Computed values

| compound | space group | functional | result |
|---|---|---|---|
| CsIr2SiAs | I4mm | r2SCAN meta-GGA | formation energy -0.57 eV per atom |
| HgZn2Cl6 | C2/m | an optimally tuned hybrid (PBE-based, with a spin-orbit correction) | calculated excess of the least direct gap over the band gap, by the optimally tuned hybrid 0.14 eV |
| Ni2TiS3 | P63/mmc | r2SCAN+rVV10 | net magnetic moment 0.00 μB per atom |
| LuRu2C2 | P-3m1 | r2SCAN meta-GGA | shear modulus 104.3 GPa; Young's modulus 271 GPa |
| YbIr2Si2 | I4/mmm | r2SCAN meta-GGA | volume 16.3 Å³ per atom |
| ThOsBr | P63/mmc | r2SCAN+rVV10 | net magnetic moment 0.19 μB per atom |
| B2O2NH | Cc | an optimally tuned hybrid | calculated band gap 8.86 eV |
| Ba2CaUO6 | Fm-3m | r2SCAN+U | density 6.54 g/cm³; energy above competing phases 28 meV/atom |
| CeLuPaO6 | Imm2 | r2SCAN+U | density 9.22 g/cm³; energy above competing phases 5 meV/atom |
| RbNi6O11 | P31m | r2SCAN+rVV10 | formation energy -1.04 eV per atom |
| LiSc2Ge2 | P4/mbm | r2SCAN meta-GGA | formation energy -0.73 eV per atom |
| Ba2CoO3I | Pmc21 | r2SCAN+U+rVV10 | density 5.55 g/cm³; energy above competing phases 31 meV/atom |
| K2AgInBi2 | Ibam | r2SCAN meta-GGA | formation energy -0.36 eV per atom |
| BaCr5Se8 | C2/m | DFT (PBE) | net magnetic moment 0.00 μB per atom |
| KAgZn2F6 | P4/mmm | r2SCAN meta-GGA | volume 12.9 Å³ per atom |
| SrPt2GeSi | I4mm | r2SCAN meta-GGA | net magnetic moment 0.00 μB per atom |